DFT results

N-doped antipolar Pbca HfO2 (9.38% of anion sites) with charge-compensating vacancies on 4.69% of the O sites, no applied stress or strain, modeled with a Hf32O55N6 cell
functional: HSE06 on r²SCAN+rVV10 geometries
remark: not checked against measurements
highest occupied energy level vs. that of the polar Pca2_1 polymorph, aligned on the anions: -0.03 eV
CBM position referenced to the CBM of the polar Pca21 phase, using anion alignment: 0.04 eV

(Sc, Nb) co-doped monoclinic ZrO2 (P21/c) with 12.5% Sc and 12.5% Nb on the cation sites, zero external stress, random alloy modelled by one Zr24Sc4Nb4O64 SQS
functional: HSE06 on r²SCAN+rVV10 geometries
remark: not checked against measurements
highest occupied energy level vs. that of the polar Pca2_1 polymorph, aligned on the anions: -0.01 eV
CBM position referenced to the CBM of the polar Pca21 phase, using anion alignment: -0.21 eV

B:ZrO2 in the antipolar Pbca phase, 12.5 cation% B, with compensating V_O on 3.12% of O sites, zero external stress, random alloy modelled by one Zr28B4O62 SQS
functional: HSE06 on r²SCAN+rVV10 geometries
remark: not checked against measurements; the polar phase is strongly distorted
highest occupied energy level vs. that of the polar Pca2_1 polymorph, aligned on the anions: 0.02 eV
CBM position referenced to the CBM of the polar Pca21 phase, using anion alignment: -0.09 eV

antipolar orthorhombic (Pbca) ZrO2 with La on 12.5% of the cation sites and compensating vacancies on 3.12% of the O sites, with the dopants filling adjacent cation planes in turn, normal to the polar phase's b axis, stress-free, Zr28La4O62 cell
functional: HSE06 on r²SCAN+rVV10 geometries
remark: not checked against measurements
highest occupied energy level vs. that of the polar Pca2_1 polymorph, aligned on the anions: 0.02 eV
CBM position referenced to the CBM of the polar Pca21 phase, using anion alignment: -0.12 eV

antipolar orthorhombic (Pbca) HfO2 with La on 6.25% of the cation sites and Mo on 3.12% of the cation sites, stress-free, one quasi-random Hf29La2MoO64 cell
functional: HSE06 on r²SCAN+rVV10 geometries
remark: not checked against measurements
highest occupied energy level vs. that of the polar Pca2_1 polymorph, aligned on the anions: -0.03 eV
CBM position referenced to the CBM of the polar Pca21 phase, using anion alignment: -0.05 eV

P21/c HfO2 co-doped with 3.12% V on the cation sublattice and 1.56% N on the anion sublattice, zero external stress, random alloy modelled by one Hf31VO63N SQS
functional: HSE06 on r²SCAN+rVV10 geometries
remark: not checked against measurements
highest occupied energy level vs. that of the polar Pca2_1 polymorph, aligned on the anions: -0.08 eV
CBM position referenced to the CBM of the polar Pca21 phase, using anion alignment: 0.04 eV

tetragonal (P42/nmc) HfO2 with Ti on 12.5% of the cation sites, stress-free, one quasi-random Hf28Ti4O64 cell
functional: HSE06 on r²SCAN+rVV10 geometries
remark: not checked against measurements; the tetragonal cell is distorted, and is tetragonal only on average
highest occupied energy level vs. that of the polar Pca2_1 polymorph, aligned on the anions: -0.14 eV
CBM position referenced to the CBM of the polar Pca21 phase, using anion alignment: 0.18 eV

(Y, Ta) co-doped monoclinic Hf0.5Zr0.5O2 (P21/c) with 12.5% Y and 12.5% Ta on the cation sites, zero external stress, random alloy modelled by one Hf12Zr12Y4Ta4O64 SQS
functional: HSE06 on r²SCAN+rVV10 geometries
remark: not checked against measurements
highest occupied energy level vs. that of the polar Pca2_1 polymorph, aligned on the anions: 0.00 eV
CBM position referenced to the CBM of the polar Pca21 phase, using anion alignment: -0.19 eV

tetragonal (P42/nmc) phase of ZrO2 with cation-site Y on 6.25% of cation sites and anion-site F on 3.12% of anion sites, zero external stress, random alloy modelled by one Zr30Y2O62F2 SQS
functional: HSE06 on r²SCAN+rVV10 geometries
remark: not checked against measurements
highest occupied energy level vs. that of the polar Pca2_1 polymorph, aligned on the anions: -0.18 eV
CBM position referenced to the CBM of the polar Pca21 phase, using anion alignment: 0.01 eV

(In, Ta)-codoped t-Hf0.5Zr0.5O2 (P42/nmc) with dopants on 3.12% and 3.12% of cation sites, respectively, zero external stress, random alloy modelled by one Hf15Zr15InTaO64 SQS
functional: HSE06 on r²SCAN+rVV10 geometries
remark: not checked against measurements
highest occupied energy level vs. that of the polar Pca2_1 polymorph, aligned on the anions: -0.15 eV
CBM position referenced to the CBM of the polar Pca21 phase, using anion alignment: 0.11 eV

(Y, Ta)-codoped t-Hf0.5Zr0.5O2 (P42/nmc) with dopants on 3.12% and 3.12% of cation sites, respectively, zero external stress, random alloy modelled by one Hf15Zr15YTaO64 SQS
functional: HSE06 on r²SCAN+rVV10 geometries
remark: not checked against measurements
highest occupied energy level vs. that of the polar Pca2_1 polymorph, aligned on the anions: -0.17 eV
CBM position referenced to the CBM of the polar Pca21 phase, using anion alignment: 0.08 eV

monoclinic (P21/c) HfO2 with Sc on 6.25% of the cation sites and F on 3.12% of the anion sites, stress-free, one quasi-random Hf30Sc2O62F2 cell
functional: HSE06 on r²SCAN+rVV10 geometries
remark: not checked against measurements
highest occupied energy level vs. that of the polar Pca2_1 polymorph, aligned on the anions: 0.02 eV
CBM position referenced to the CBM of the polar Pca21 phase, using anion alignment: -0.32 eV